Compound & Symmetry & Functional & Result \\
\hline
rhombohedral NiCoMn$_{2}$O$_{6}$ & R3, #146 & PET-OMat, quasi-harmonic to first order (on a structure that the potential relaxed and DFT didn't) & MLIP-predicted CLTE at T = 300 K, averaged over the three axes 7.9 10⁻⁶/K; mean α$_{L}$ (ML potential, 300–1000 K) 9.8 10⁻⁶/K; mean Grüneisen constant at 300 K using a machine-learned force field 1.23; a-axis CTE at 300 K (MLIP) 10.7 10⁻⁶/K; linear thermal expansion coefficient along the b axis at 300 K from a machine-learned potential 10.7 10⁻⁶/K; thermal expansion coefficient along the c axis at 300 K from a machine-learned potential 2.5 10⁻⁶/K \\
rhombohedral Zr$_{3}$B$_{4}$C & R-3m, #166 & a learned potential, quasi-harmonic to first order, on a structure that the potential relaxed and DFT didn't & MLIP-predicted CLTE at T = 300 K, averaged over the three axes 5.0 10⁻⁶/K; mean α$_{L}$ (ML potential, 300–1000 K) 6.5 10⁻⁶/K; mean Grüneisen constant at 300 K using a machine-learned force field 1.41; α$_{V}$ K$_{T}$ (300 K, ML potential) 3.62 MPa/K; a-axis CTE at 300 K (MLIP) 4.7 10⁻⁶/K; linear thermal expansion coefficient along the b axis at 300 K from a machine-learned potential 4.7 10⁻⁶/K \\